## C16H21ClNRu (P-1, No. 2)
r²SCAN+rVV10 results
electrons per atom (filled shells, C 2p): 2.8
band centre from the valence band top (filled shells, C 2p): -5.94 eV
electrons per atom (filled shells, Cl 3p): 5.6
band centre from the valence band top (filled shells, Cl 3p): -2.73 eV

## ZrPdGa (P6_3/mmc, No. 194)
DFT-r2SCAN results
electrons per atom (filled shells, Zr 4d): 3.0
band centre from the Fermi level (filled shells, Zr 4d): -2.31 eV
electrons per atom (filled shells, Pd 4d): 9.2
band centre from the Fermi level (filled shells, Pd 4d): -3.71 eV
electrons per atom (filled shells, Ga 4s): 1.2
band centre from the Fermi level (filled shells, Ga 4s): -6.86 eV

## CrTi2S6 (C2/m, No. 12)
r²SCAN+rVV10 results
electrons per atom (filled shells, Cr 3d): 4.8
band centre from the Fermi level (filled shells, Cr 3d): -2.15 eV
electrons per atom (filled shells, Ti 3d): 2.6
electrons per atom (filled shells, S 3p): 4.5
band centre from the Fermi level (filled shells, S 3p): -2.61 eV

## Sc4Ru3Sn (R-3m, No. 166)
DFT-r2SCAN results
electrons per atom (filled shells, Sc 3d): 1.8
band centre from the Fermi level (filled shells, Sc 3d): -2.03 eV
electrons per atom (filled shells, Ru 4d): 7.5
band centre from the Fermi level (filled shells, Ru 4d): -2.01 eV
electrons per atom (filled shells, Sn 5s): 1.3
band centre from the Fermi level (filled shells, Sn 5s): -8.18 eV

## Zr2Fe3Ge (P6_3/mmc, No. 194)
DFT-r2SCAN results
electrons per atom (filled shells, Ge 4p): 3.3
band centre from the Fermi level (filled shells, Ge 4p): -3.67 eV

## Rb4RaCl6 (Cmcm)
r²SCAN+rVV10 results
electrons per atom (filled shells, Rb 4p): 6.0
band centre from the valence band top (filled shells, Rb 4p): -8.35 eV
electrons per atom (filled shells, Cl 3p): 5.8
band centre from the valence band top (filled shells, Cl 3p): -0.60 eV

## LuCo3 (R-3m)
DFT-r2SCAN results
electrons per atom (filled shells, Lu 5d): 2.4
band centre from the Fermi level (filled shells, Lu 5d): -2.77 eV
electrons per atom (filled shells, Lu 4f): 14
band centre from the Fermi level (filled shells, Lu 4f): -4.51 eV
electrons per atom (filled shells, Co 3d): 7.8
band centre from the Fermi level (filled shells, Co 3d): -2.68 eV

## RbYHgI6 (P312, No. 149)
r²SCAN+rVV10 results
electrons per atom (filled shells, Rb 4p): 6.0
band centre from the valence band top (filled shells, Rb 4p): -9.85 eV
electrons per atom (filled shells, Y 4d): 1.7
electrons per atom (filled shells, Hg 5d): 10
band centre from the valence band top (filled shells, Hg 5d): -5.81 eV
electrons per atom (filled shells, I 5p): 5.4

## Ba6BiSb2I3 (C2/m)
r²SCAN+rVV10 results
electrons per atom (filled shells, Sb 5s): 1.8
band centre from the valence band top (filled shells, Sb 5s): -7.39 eV
electrons per atom (filled shells, Sb 5p): 5.0
band centre from the valence band top (filled shells, Sb 5p): -0.57 eV
electrons per atom (filled shells, I 5p): 5.7
band centre from the valence band top (filled shells, I 5p): -3.86 eV

## Co3Zn2 (R-3m, No. 166)
DFT-r2SCAN results
electrons per atom (filled shells, Co 3d): 7.8
band centre from the Fermi level (filled shells, Co 3d): -2.66 eV
electrons per atom (filled shells, Zn 3d): 10
band centre from the Fermi level (filled shells, Zn 3d): -7.95 eV

## Co3Sn5Sb (P2/m, No. 10)
DFT-r2SCAN results
electrons per atom (filled shells, Sb 5s): 1.7
band centre from the Fermi level (filled shells, Sb 5s): -9.76 eV
electrons per atom (filled shells, Sb 5p): 3.2
band centre from the Fermi level (filled shells, Sb 5p): -3.51 eV

## C10H12Br6N4O (Fdd2, No. 43)
r²SCAN+rVV10 results
electrons per atom (filled shells, C 2p): 2.6
band centre from the valence band top (filled shells, C 2p): -5.08 eV
electrons per atom (filled shells, H 1s): 0.5
band centre from the valence band top (filled shells, H 1s): -6.81 eV
electrons per atom (filled shells, O 2p): 5.0
band centre from the valence band top (filled shells, O 2p): -4.67 eV

## V4FePt5 (P4/mmm, No. 123)
DFT-r2SCAN results
electrons per atom (filled shells, V 3d): 3.9
band centre from the Fermi level (filled shells, V 3d): -1.94 eV
electrons per atom (filled shells, Fe 3d): 6.5
band centre from the Fermi level (filled shells, Fe 3d): -3.22 eV
electrons per atom (filled shells, Pt 5d): 8.9
band centre from the Fermi level (filled shells, Pt 5d): -4.40 eV

## BaAuCmSe3 (Cmcm, No. 63)
r²SCAN+rVV10 results
electrons per atom (filled shells, Ba 5p): 6.0
band centre from the valence band top (filled shells, Ba 5p): -13.03 eV
electrons per atom (filled shells, Au 5d): 9.6
band centre from the valence band top (filled shells, Au 5d): -3.83 eV
electrons per atom (filled shells, Cm 6d): 2.0
electrons per atom (filled shells, Cm 5f): 7.2

## AgHgNiF6 (C2/c, No. 15)
r²SCAN+U results
electrons per atom (filled shells, F 2p): 5.7
band centre from the valence band top (filled shells, F 2p): -3.13 eV

## Sc2Cr4Zn3C3 (C2/c, No. 15)
DFT-r2SCAN results
electrons per atom (filled shells, Sc 3d): 1.9
band centre from the Fermi level (filled shells, Sc 3d): -2.40 eV
electrons per atom (filled shells, Cr 3d): 5.1
band centre from the Fermi level (filled shells, Cr 3d): -2.32 eV
electrons per atom (filled shells, Zn 3d): 9.9
band centre from the Fermi level (filled shells, Zn 3d): -7.19 eV